With r2SCAN+rVV10 shifted to the HSE06 gap, we obtain for InTeBr (P21/c) a calculated absorption onset energy minus bandgap of 0.12 eV, a direct optical absorption onset E_onset at 10 μm⁻¹ of 3.09 eV, an α at 589 nm (direct transitions only) of 0.00 per μm and an ideal solar cell efficiency η (thickness L = 0.5 μm, direct absorption) of 9.7 %.
With r2SCAN+rVV10 shifted to the HSE06 gap, we obtain for KNaTaCl6 (#163) a calculated absorption onset energy minus bandgap of 0.14 eV, a direct optical absorption onset E_onset at 10 μm⁻¹ of 5.08 eV, an α at 589 nm (direct transitions only) of 0.00 per μm and an ideal solar cell efficiency η (thickness L = 0.5 μm, direct absorption) of 9.4 %.
With r2SCAN shifted to the HSE06 gap, we obtain for Mg4As2O (#139) a calculated absorption onset energy minus bandgap of 0.94 eV, a direct optical absorption onset E_onset at 10 μm⁻¹ of 3.08 eV, an α at 589 nm (direct transitions only) of 0.00 per μm and an ideal solar cell efficiency η (thickness L = 0.5 μm, direct absorption) of 6.6 %.
Calculations on Ni2Mn3Ti(PO4)6 (#1) with r2SCAN+U shifted to the HSE06 gap yield a calculated absorption onset energy minus bandgap of 0.22 eV, a direct optical absorption onset E_onset at 10 μm⁻¹ of 2.44 eV, an α at 589 nm (direct transitions only) of 0.00 per μm and an ideal solar cell efficiency η (thickness L = 0.5 μm, direct absorption) of 13.5 %.
With r2SCAN+U shifted to the HSE06 gap, we obtain for Ba3CrTi2O9 (C2/m) a calculated absorption onset energy minus bandgap of 0.46 eV, a direct optical absorption onset E_onset at 10 μm⁻¹ of 3.26 eV, an α at 589 nm (direct transitions only) of 0.11 per μm and an ideal solar cell efficiency η (thickness L = 0.5 μm, direct absorption) of 14.6 %.
With r2SCAN+U shifted to the HSE06 gap, we obtain for CaSc2MoO6 (P1) a calculated absorption onset energy minus bandgap of 0.16 eV, a direct optical absorption onset E_onset at 10 μm⁻¹ of 4.27 eV, an α at 589 nm (direct transitions only) of 0.62 per μm and an ideal solar cell efficiency η (thickness L = 0.5 μm, direct absorption) of 8.6 %.
With r2SCAN+U shifted to the HSE06 gap, we obtain for Ba3ZrV2O9 (#5) a calculated absorption onset energy minus bandgap of 0.41 eV, a direct optical absorption onset E_onset at 10 μm⁻¹ of 3.00 eV, an α at 589 nm (direct transitions only) of 0.00 per μm and an ideal solar cell efficiency η (thickness L = 0.5 μm, direct absorption) of 4.3 %.
With r2SCAN shifted to the HSE06 gap, we obtain for Cu2In2O5 (P2/c) a calculated absorption onset energy minus bandgap of 0.42 eV, a direct optical absorption onset E_onset at 10 μm⁻¹ of 3.22 eV, an α at 589 nm (direct transitions only) of 0.00 per μm and an ideal solar cell efficiency η (thickness L = 0.5 μm, direct absorption) of 5.2 %.
Calculations on Pr4N2Se3 (#15) with r2SCAN shifted to the HSE06 gap (remark: 4f levels left out) yield a calculated absorption onset energy minus bandgap of 0.25 eV, a direct optical absorption onset E_onset at 10 μm⁻¹ of 3.24 eV, an α at 589 nm (direct transitions only) of 0.00 per μm and an ideal solar cell efficiency η (thickness L = 0.5 μm, direct absorption) of 13.1 %.
With r2SCAN+U shifted to the HSE06 gap, we obtain for MnVF6 (#2) a calculated absorption onset energy minus bandgap of 0.04 eV, a direct optical absorption onset E_onset at 10 μm⁻¹ of 2.39 eV, an α at 589 nm (direct transitions only) of 0.00 per μm and an ideal solar cell efficiency η (thickness L = 0.5 μm, direct absorption) of 15.3 %.
Calculations on BaTa(PO4)2 (C2/m) with r2SCAN shifted to the HSE06 gap yield a calculated absorption onset energy minus bandgap of 1.00 eV, a direct optical absorption onset E_onset at 10 μm⁻¹ of 3.14 eV, an α at 589 nm (direct transitions only) of 0.00 per μm and an ideal solar cell efficiency η (thickness L = 0.5 μm, direct absorption) of 4.9 %.
Calculations on Cs2CePuSe4 (#10) with r2SCAN+rVV10 shifted to the HSE06 gap yield a calculated absorption onset energy minus bandgap of 0.02 eV, a direct optical absorption onset E_onset at 10 μm⁻¹ of 4.23 eV, an α at 589 nm (direct transitions only) of 0.00 per μm and an ideal solar cell efficiency η (thickness L = 0.5 μm, direct absorption) of 6.6 %.